Formula & Symmetry & Case & Theory & Remark & Result \\
\hline
TiAuAl & I4mm & (110) surface, 8.3 Å film & PBEsol & - & work function Φ 4.38 eV \\
Mg-Ag-Cu-In compound MgAgCuIn & F$\bar{4}$3m & Ga$_{\mathrm{In}}$, 1/8 substitution & PET-MAD-S 1.6 (machine-learned potential) & - & ΔE$_{sub}$ 0.03 eV \\
Co4Pt4NiRh5 & Pm & - & PBEsol & - & atomic volume 13.1 Å3/atom \\
La-Y-Ag-Al compound LaYAgAl & F$\bar{4}$3m & - & LDA & - & DOS within ~0.2 eV of E$_{F}$ 1.107 states/eV per atom; average v$_{F}$ 2.007 10⁵ m/s \\
magnesium cadmium zinc oxide Mg$_{2}$CdZn$_{5}$O$_{8}$ & R3m & neutral Cd$_{\mathrm{i}}$, 48-atom supercell, referenced to the pure elements & r²SCAN+D3(BJ)-ATM & - & formation enthalpy 3.33 eV \\
Y-Sc-Ir-Zn compound YScIrZn & F$\bar{4}$3m & (110) slab, 7.1 Å slab & vdW-DF3-opt1 & doubtful: it includes the strain energy of another functional's geometry & surface energy per unit area 1.37 J m-2 \\
wolframite-type scandium niobate & - & Na on the Sc site, 1-in-4 replacement & r²SCAN & - & ΔE$_{sub}$ 9.54 eV \\
Ba-Ag-In-Sn compound Ba$_{2}$AgIn$_{3}$Sn$_{4}$ & C222 & Al$_{\mathrm{Sn}}$ (site 1 of 3), 1/12 substitution & MS1 & - & DOS within ~0.4 eV of E$_{F}$ 0.330 states/eV per atom \\
Ca5MgTe5S & Cm & - & r²SCAN & - & density 4.113 g/cm³; nearest-neighbor distance averaged over all atoms 2.951 Å; lattice parameter a 7.662 Å; unit-cell edge length b 13.15 Å; length of lattice vector c 7.646 Å; conventional unit cell angle β 110.3 ° \\
Ag-Cu compound Ag$_{3}$Cu & P$\bar{6}$m2 & - & EAM (force field) & - & lowest zone-center optical phonon frequency (negative if imaginary) 55.38 cm-1 \\
SrSbO2Cl & Cmcm & (100) surface, 5.6 Å film & HSE06 & - & calculated E$_{g}$ 3.19 eV \\
Pb$_{4}$SnS$_{4}$Se(010) & Imm2 & 11.8 Å slab & r²SCAN & - & surface energy per unit area 0.12 J m-2 \\
thallium chromium selenide TlCr$_{5}$Se$_{8}$ & P$\bar{1}$ & Ni$_{\mathrm{Cr}}$ (site 1 of 3), 1/10 substitution & r²SCAN & - & lattice parameter a 3.660 Å; unit-cell edge length b 9.077 Å; length of lattice vector c 9.614 Å; mean distance between the dopant and its 6 nearest neighbours 2.464 Å; volume change per atom -0.541 % \\
TiS$_{2}$I$_{2}$ & - & Sb$_{\mathrm{S}}$ (site 1 of 2) in a sheet, 1/12 substitution & HSE06 & - & calculated occupied-unoccupied gap 0.852 eV; total spin moment m$_{s}$ of the cell 1 Bohr magnetons; maximum site-projected spin moment 0.368 Bohr magnetons \\
Pt-In compound Pt$_{8}$In & I4/mmm & (001) slab, 3.9 Å slab & mBEEF & doubtful: it includes the strain energy of another functional's geometry & surface energy per unit area 1.83 J m-2 \\
Ca2PtO4 & Pbam & - & r²SCAN & doubtful & hole conductivity effective mass (directional harmonic mean) 2.080 m_0 \\
erbium zirconium oxide Er$_{2}$Zr$_{2}$O$_{7}$ & C2/m & - & HSE06 & - & net magnetization 0.55 Bohr magnetons per atom \\
tungsten molybdenum selenide W$_{2}$Mo$_{3}$Se$_{10}$ & - & Ta$_{\mathrm{Mo}}$ (site 3 of 3) in a sheet, doped with 11.1% tantalum & OFR2 & - & work function Φ 5.35 eV \\
ScNi2Ge2 & I4/mmm & - & PBEsol & - & DOS within ~0.4 eV of E$_{F}$ 0.717 states/eV per atom \\
Ti-Ta-W compound TiTa$_{2}$W$_{8}$ & - & (001) surface slab, approximately 14 Å thick, indexed in the ordered unit cell, with Mo on the outermost W sites & HSE06 & - & DOS within ~0.2 eV of E$_{F}$ 0.542 states/eV per atom \\
Rh-Pt-Al compound Rh$_{4}$PtAl$_{5}$ & P4/mmm & - & PET-OMat-S (machine-learned potential) & - & bulk modulus 187 GPa \\
HfAu5Zn4 & P4/mmm & (110) surface, 8.8 Å film & PBEsol & - & calculated E$_{g}$ 0.00 eV \\
Ti$_{3}$VSi$_{2}$Ge$_{2}$ & Pmmm & neutral Va$_{\mathrm{Si}}$, 32-atom supercell, referenced to the pure elements & HSE06 & doubtful: it includes the strain energy of another functional's geometry & formation enthalpy 2.07 eV \\
RbGeVCl6 & P312 & neutral Cl interstitial, 27-atom cell, from the pure elements & PBEsol & - & formation enthalpy -0.67 eV \\
La-Au-Sn compound LaAuSn & P6$_{3}$mc & - & SevenNet-l3i5 (machine-learned potential) & - & atomic volume 26.6 Å3/atom \\
hafnium zirconium titanium nitride HfZr$_{2}$Ti$_{2}$N$_{5}$ & Immm & neutral Ti$_{\mathrm{Zr}}$, 50-atom host supercell & MS-PBEl & - & DOS within ~0.4 eV of E$_{F}$ 0.403 states/eV per atom \\
Sr$_{2}$CdPAs(110) & Cmc2$_{1}$ & 12.6 Å slab & r²SCAN+D4 & - & VBM depth below vacuum 2.84 eV \\
FeNi6 & I4/mmm & (100) surface, 4.9 Å film & PBEsol & - & surface energy per unit area 2.81 J m-2 \\
beta-MoGe$_{2}$ & I4/mmm & - & BEEF-vdW & - & DOS within ~0.4 eV of E$_{F}$ 0.268 states/eV per atom \\
hafnium cobalt silicide Hf$_{2}$Co$_{12}$Si$_{7}$ & P$\bar{6}$ & Ir$_{\mathrm{Co}}$ (4-fold site), 1/24 substitution & r²SCAN & - & ΔE$_{sub}$ -0.48 eV \\
Ta11TiAl3C9 & Cm & close pair & PBEsol & doubtful: the reference from which the result counts may be unsound & E(pair) − E(isolated defects) 0.302 eV \\
hafnium vanadium indium carbide HfV$_{3}$In$_{2}$C$_{2}$ & P3m1 & (11$\bar{2}$0) slab, 7.6 Å slab & r²SCAN & - & nearest-neighbor distance averaged over all atoms 2.215 Å; vertical distance between the film's topmost and bottommost nuclei 6.519 Å; minimum distance between any two atoms 1.904 Å \\